| Crystal | Case | Method | Remark | Result |
|---|---|---|---|---|
| bare amorphous HfO2 | etch step *Hf + *OH + HF(g) → *Hf-F + H2O(g) (HF turning OH into H2O; once the site has reacted with 1 HF), 1.19 nm² cell | rev-vdW-DF2//r2SCAN+rVV10 | not checked against measurements; one patch of a glass that a learned potential made | activation energy Ea, referenced to the adsorbed state 0.14 eV; transition-state energy relative to the separated reactants -0.30 eV; Ea,rev (from the adsorbed products) 0.21 eV; overall barrier including desorption (largest rise from any state to a later one) 0.43 eV |
| amorphous Al2O3 surface with an OH density of 7.2 nm⁻² | reaction C3H9OSi* + H* → C3H10OSi at a full inhibitor layer of (diethylamino)trimethylsilane (bound by SiMe3(NEt2) + H* → SiC3H9* + C4H11N; 2.7 per nm²), 1.11 nm² of surface per supercell | transition-state theory on optB88-vdW//r2SCAN+rVV10 | r2SCAN+rVV10 missed its lab check on layers' densities and losses; one patch of a glass that a learned potential made; the slab has a lower form | log10(r_net / s⁻¹) per site at 150 °C, competing reactions neglected 3.3; log10(r_net / s⁻¹) per site at 250 °C, competing reactions neglected 6.2; log10(r_net / s⁻¹) per site at 350 °C, competing reactions neglected 8.2; log10(r_net / s⁻¹) per site at 450 °C, competing reactions neglected 9.6 |
| elementary step SiHCl3* + * → SiCl3* + H* on CoSi2(111) with Si termination | - | r2SCAN+rVV10//rev-vdW-DF2 | not checked against measurements | surface reaction energy ΔE, each adsorbate in its own cell -1.23 eV |
| amorphous In-Ga-Zn-O (In:Ga:Zn = 4:1:1) | O atom (bonded to 3 In and 1 Zn; 3.29 Å from the defect) at an O vacancy (charge +2; the missing O was bonded to 3 In and 1 Zn; nearest metals In at 2.4 Å, In at 2.6 Å, Zn at 2.6 Å, In at 2.7 Å and In at 3.3 Å) | HSE06 on r2SCAN geometries | such values missed their lab check; a learned potential made the glass | C_Q (e²qQ/h) of ¹⁷O 2.76 MHz |